1. Y$_2$OBr$_2$ (C2/m), two-dimensional (2D) nanosheet, layer count 1: HSE06+D3(BJ) (remark: doubtful: this k-mesh is coarse for a metal) E$_{vac}$ − E$_{VBM}$ 4.43 eV
2. Sr5InGe2 (Fmmm), neutral In vacancy, 32-atom cell, from the pure elements: r2SCAN+D3(BJ)-ATM formation energy 1.40 eV
3. InZnMoF$_6$ (11$\bar{2}$0) (P312), 5.5-Å-thick slab: r2SCAN E$_{vac}$ − E$_{VBM}$ 5.32 eV
4. AlGa$_2$ScN$_4$ (Amm2), neutral Al monovacancy (VAl), 32 atoms per supercell: r2SCAN+D3(BJ)-ATM net μ$_{spin}$ per cell 3 μB, largest local spin magnetic moment μ$_{spin}$ 0.604 μB